First-principles data

[rev-vdW-DF2] AlH2(CH2CHCH2)* dissociation into AlH2* and CH2CHCH2* on the Al/Rh-terminated RhAl(110) surface (remark: this method missed its lab check): activation barrier from the adsorbed reactant = 0.33 eV, energy of the transition state relative to the gas-phase reactant = -2.90 eV
[r²SCAN] amorphous In-Ga-Zn oxide (In:Ga:Zn = 2:1:2), In atom (bonded to 6 O; 3.27 Å from the defect) at interstitial H (charge -1; as H on metal; nearest metals In at 1.8 Å, In at 2.0 Å, In at 3.0 Å, Ga at 3.0 Å and Zn at 3.2 Å) (remark: such values missed their lab check, which had only other elements; a learned potential made the glass; usually not the lowest form at this charge): quadrupole coupling C_Q of ¹¹⁵In = -155 MHz, field-gradient asymmetry η = 0.85
[HSE06-D3(BJ)//r²SCAN+rVV10] unpassivated Cu2O(111) surface, ligand transfer O* + NbF5 → O-NbF4* + F*, which hands F to a top Cu atom (originally bonded to 1 O), 1.24 nm² supercell (remark: not checked against measurements; other bonds change too): reaction energy (from the separated reactants to the product, at the best site found) = -1.19 eV
[r²SCAN+rVV10] initially bare Al(110), after adsorbing 4.4 H per nm², removal of one surface atom as AlH(g), 0.90 nm² cell (remark: not checked against measurements; a rebuilt layer, which a real surface needn't reach; an upper bound): removal energy (at the easiest site found, with any ligands taken from the surface) = 3.47 eV